DFT results

Task: estimate the PBEsol result for the trigonal Co3NiPt2Si3(11-20) surface [P3m1, no. 156] (3.8 Å slab).
Answer: surface energy σ 2.12 J m⁻²

Q: What does r2SCAN give for the rhombohedral InPd4Sc2Y(10-10) surface [R-3m, no. 166] (5.4 Å slab)?
A: The surface energy σ is 1.28 J m⁻².

Task: estimate the WC result for the cubic PdZn3(1 1 1) surface [Pm-3m, no. 221] (6.6 Å slab) (remark: doubtful: it includes the strain energy of another functional's geometry).
Answer: surface energy σ 1.10 J m⁻²

Q: What does PBEsol give for the orthorhombic PdRu5Zr6(0 0 1) surface [Immm, no. 71] (13.8 Å slab)?
A: The surface energy σ is 2.16 J m⁻².

Q: What does HSE06 give for the cubic GaPdRhZn(1 1 0) surface [F-43m, no. 216] (8.5 Å slab) (remark: doubtful: it includes the strain energy of another functional's geometry)?
A: The surface energy σ is 1.36 J m⁻².

Q: What does r²SCAN+SOC give for the tetragonal Ag2BeS4Sn(1 0 0) surface [I-42m, no. 121] (13.1 Å slab) (remark: doubtful: it includes the strain energy of another functional's geometry)?
A: The surface energy σ is 0.77 J m⁻².

Q: What does HSE06 give for the tetragonal CaGe2Rh2(1 0 0) surface [I4/mmm, no. 139] (4.1 Å slab) (remark: doubtful: it includes the strain energy of another functional's geometry)?
A: The surface energy σ is 1.51 J m⁻².

Q: What does PET-OMat-S (machine-learned potential) give for the rhombohedral InNiO3(11-20) surface [R3c, no. 161] (7.8 Å slab)?
A: The surface energy σ is 1.04 J m⁻².

Q: What does PET-OMat-S (machine-learned potential) give for the orthorhombic As2BaIr(1 0 0) surface [Cmcm, no. 63] (11.5 Å slab)?
A: The surface energy σ is 0.67 J m⁻².

Task: estimate the HSE12s result for the (110) surface of CoFe [Pm-3m] (7.9 Å film) (remark: doubtful: it includes the strain energy of another functional's geometry).
Answer: surface energy σ 2.59 J m⁻²

Q: What does MACE-MPA-0 (machine-learned potential) give for the orthorhombic Al2As2GaP(0 1 0) surface [Imm2, no. 44] (11.9 Å slab)?
A: The surface energy σ is 0.65 J m⁻².

Q: What does OFR2 give for the (101) surface of TaPt4 [I4/m] (13.3 Å film) (remark: doubtful: it includes the strain energy of another functional's geometry)?
A: The surface energy σ is 2.36 J m⁻².

Q: What does PBEsol give for the monoclinic Ag9Cu(1 0 0) surface [C2/m, no. 12] (9.9 Å slab)?
A: The surface energy σ is 1.13 J m⁻².

Q: What does LDA give for the cubic CrW3(1 1 0) surface [Fm-3m, no. 225] (8.7 Å slab)?
A: The surface energy σ is 3.60 J m⁻².

Task: estimate the PET-OMat-S (machine-learned potential) result for the (11-20) surface of CsSnSb [P63mc] (9.0 Å film).
Answer: surface energy σ 0.25 J m⁻²

Q: What does r²SCAN+SOC give for the (101) surface of TaRh [P4/mmm] (4.6 Å film)?
A: The surface energy σ is 2.29 J m⁻².

Task: estimate the PET-OMat-S (machine-learned potential) result for the tetragonal In5Ir(1 0 0) surface [I4/mcm, no. 140] (7.1 Å slab).
Answer: surface energy σ 0.49 J m⁻²

Q: What does PBEsol give for the tetragonal Mg2P4SiSn(1 0 0) surface [I-4, no. 82] (5.8 Å slab)?
A: The surface energy σ is 0.74 J m⁻².

Q: What does SevenNet-0 (machine-learned potential) give for the hexagonal As3Ca2Pd6(10-10) surface [P-62m, no. 189] (12.6 Å slab)?
A: The surface energy σ is 0.68 J m⁻².

Q: What does LAK give for the orthorhombic MgS3Zn2(1 0 0) surface [Cmc2_1, no. 36] (5.8 Å slab) (remark: doubtful: it includes the strain energy of another functional's geometry)?
A: The surface energy σ is 0.56 J m⁻².

Task: estimate the HSE06 result for the orthorhombic CaGa2Ni(0 0 1) surface [Cmcm, no. 63] (6.9 Å slab) (remark: doubtful: it includes the strain energy of another functional's geometry).
Answer: surface energy σ 1.19 J m⁻²

Task: estimate the HSE06 result for the tetragonal Co4NiPd2Pt3(1 1 0) surface [P4/mmm, no. 123] (3.8 Å slab) (remark: doubtful: it includes the strain energy of another functional's geometry).
Answer: surface energy σ 1.80 J m⁻²

Q: What does r2SCAN give for the rosiaite-type manganese(II) antimonate(11-20) surface (5.2 Å slab) (remark: doubtful: the cell's symmetry or starting geometry may have kept it from a lower structure)?
A: The surface energy σ is 1.53 J m⁻².

Task: estimate the r2SCAN result for the tetragonal AuRu4Sc5(1 1 0) surface [P4/mmm, no. 123] (9.1 Å slab).
Answer: surface energy σ 1.93 J m⁻²

Task: estimate the PBEsol result for the cubic AgIrSc2(1 1 0) surface [Fm-3m, no. 225] (6.9 Å slab).
Answer: surface energy σ 1.44 J m⁻²

Task: estimate the PBEsol result for the orthorhombic Ir3Mg2Zr(0 1 0) surface [Cmmm, no. 65] (13.4 Å slab).
Answer: surface energy σ 2.33 J m⁻²

Q: What does HSE06 give for the (010) surface of CdZn3S4 [Cm] (7.7 Å film)?
A: The surface energy σ is 0.37 J m⁻².

Task: estimate the HSE06 result for the (100) surface of BaPd2P4 [I4/mmm] (3.4 Å film) (remark: doubtful: it includes the strain energy of another functional's geometry).
Answer: surface energy σ 0.73 J m⁻²

Q: What does PBEsol give for the (100) surface of ThAsS [P4/nmm] (7.9 Å film)?
A: The surface energy σ is 1.07 J m⁻².

Q: What does vdW-DF2 give for the (001) surface of Ba8AuIn2 [C2/m] (15.1 Å film) (remark: doubtful: it includes the strain energy of another functional's geometry)?
A: The surface energy σ is 0.69 J m⁻².

Q: What does vdW-DF3-opt2 give for the orthorhombic AsBiS3(0 1 0) surface [Pnma, no. 62] (7.5 Å slab) (remark: doubtful: it includes the strain energy of another functional's geometry)?
A: The surface energy σ is 0.46 J m⁻².

Task: estimate the PBEsol result for the (010) surface of Y4CuIn [P21/m] (10.4 Å film).
Answer: surface energy σ 1.21 J m⁻²